Simulation summary

La2YSe3 (space group Immm) / WC / density of states N(E) averaged over approximately E_F ± 0.4 eV: 0.562 states/eV per atom
ordered In0.5Al0.25Ga0.25P0.5As0.5 (space group Fmm2), Sn-on-Al substitution (Sn_Al), 1 in 4 / AM05 (remark: doubtful: it includes the strain energy of another functional's geometry) / substitutional energy: 1.46 eV
Hg(11-20) surface (space group P63/mmc), 11.4 Å film / LDA / E_vac − E_F: 3.37 eV; vs experimental value: Hg (solid): work function 4.49 eV (bulk, stated for liquid or solid)
NiAl, (11-20) surface slab, about 8 Å thick ({110} on the underlying cubic axes), with Ga for the outermost Al / GGA-PBEsol / theoretical bandgap energy: 0.00 eV
ordered TiSe0.5S0.5(11-20) surface (space group P-6m2), 11.5 Å film / r²SCAN / surface formation energy: 1.08 J m⁻²
NiCu5 (space group C2/m), (010) surface, 15.1 Å film / SevenNet-0 (machine-learned potential) / surface formation energy: 1.54 J m⁻²
orthorhombic MoO3, 2D slab, 1 layer / optB88-vdW / cleaving energy: 0.48 J m⁻²
ordered Bi2S0.5Se1.5Te (space group C2/m), 2D slab, 1 layer / PBE+D3(BJ) / valence band maximum below the vacuum level: 5.56 eV
GaSb (space group I-4m2) / GGA-PBE / lattice constant a: 4.400 angstrom / lattice constant c: 6.204 angstrom / crystal density: 5.295 g/cc / ⟨d_NN⟩: 2.692 angstrom / Ga–neighbour distance averaged over the 4 closest atoms: 2.692 angstrom; vs experimental value: GaSb (sphalerite, F-43m): density 5.619 g/cm³
AgAlCl4 (space group C2/m) / PET-OMat-S+D3(BJ) (machine-learned potential) / heat of formation: -1.37 eV/atom
ordered Ge0.75Si0.25O2 (space group C2/m), neutral Si vacancy (V_Si), 48-atom cell / GGA-PBEsol (remark: doubtful: the moment doesn't fit the electron count, so bands are partly filled on this k-mesh) / total magnetic moment per cell: 3.475 μB / largest atomic spin magnetic moment: 0.374 μB
PbSnSSe (space group R3m), (11-20) surface, 6.3 Å film / PET-OMat-S (machine-learned potential) / surface formation energy: 0.38 J m⁻²
3R-InSe, 2D slab, 1 layer / PBE+D3(BJ) / cleaving energy: 0.30 J m⁻²
MnO (space group R-3m), neutral O vacancy (V_O), 28-atom cell / LDA / theoretical largest gap near E_F: 0.583 eV / theoretical E_gap (HOMO-LUMO): 0.583 eV; vs experimental value: undoped MnO (manganosite, Fm-3m): band gap 3.6 eV
Ca2NCl (space group R-3m), Si-on-N substitution (Si_N), 1 in 7 / r²SCAN / total magnetic moment per cell: 1 μB / largest atomic spin magnetic moment: 0.343 μB
CoCuAl, (100) surface slab, about 7 Å thick, with Sn for the outermost Al / GGA-PBE (remark: doubtful) / magnetic moment: 0.14 μB/atom
CuAl2-type CrSb2 / GGA-PBEsol / density of states N(E) averaged over approximately E_F ± 0.4 eV: 0.674 states/eV per atom / near-E_F spin polarization: 18.70 % / largest atomic spin magnetic moment: 1.985 μB; vs experimental value: CrSb2 (marcasite/loellingite type, Pnnm): ordered moment 1.94 μB (for Cr, 4 K, neutron diffraction)
CsRbAgSbCl6 (space group F-43m) / GGA-PBEsol / theoretical largest gap near E_F: 1.108 eV / theoretical E_gap (HOMO-LUMO): 1.108 eV
eta-TiNi3 (space group P63/mmc), (0001) surface, 14.4 Å film / MEAM (force field) / surface formation energy: 2.10 J m⁻²
SnSi2CGe2 (space group Cm) / r²SCAN / density of states N(E) averaged over approximately E_F ± 0.4 eV: 0.127 states/eV per atom
TiSnS4 (space group C2/m) / LDA / density of states N(E) averaged over approximately E_F ± 0.2 eV: 0.221 states/eV per atom
La2NiS4(100) surface (space group I4/mmm), 7.0 Å film / GGA-PBE / magnetic moment: 0.14 μB/atom
MoSSe (space group P-6m2), neutral Se-on-Mo antisite (next to 6 S), 24-atom cell, from the pure elements / GGA-PBE (remark: doubtful: it includes the strain energy of another functional's geometry) / formation enthalpy: 6.04 eV
TiMoGeSi3 (space group C2) / GGA-PBEsol / separation of the closest pair of atoms: 2.496 angstrom
InAlP2 (space group P-4m2), neutral P vacancy (next to 4 Al), 32-atom cell, from the pure elements / LDA (remark: doubtful: it includes the strain energy of another functional's geometry) / formation enthalpy: 4.35 eV
Pd2PtCo3O6 (space group C2/m), (100) surface, 6.3 Å film / LDA / density of states N(E) averaged over approximately E_F ± 0.2 eV: 0.724 states/eV per atom
argutite (GeO2), Bi-on-Ge substitution (Bi_Ge), 1 in 8 / HSE / theoretical E_gap (HOMO-LUMO): 0.000 eV
InGa2Al3As3P3 (space group P1) / GGA-PBE / direction-averaged hole mass m_h (harmonic mean): 0.217 m0
LiPd7 (space group Fm-3m), Cu-on-Li substitution (Cu_Li), 1 in 4 / SevenNet-l3i5 (machine-learned potential) / substitutional energy: 1.00 eV
ordered Si0.5Ge0.5 (space group R3m), neutral Ge vacancy (V_Ge) (next to 1 Ge and 3 Si), 32-atom cell / r²SCAN (remark: doubtful: the moment doesn't fit the electron count, so bands are partly filled on this k-mesh) / total magnetic moment per cell: 0.517 μB / largest atomic spin magnetic moment: 0.034 μB
Zn3S2Se (space group P3m1), (11-20) surface, 5.8 Å film / PBE+D3(BJ) (remark: doubtful: it includes the strain energy of another functional's geometry) / surface formation energy: 0.65 J m⁻²
Fe2CoNiB2(110) surface (space group Fmm2), 7.1 Å film / GGA-PBE / E_vac − E_F: 4.30 eV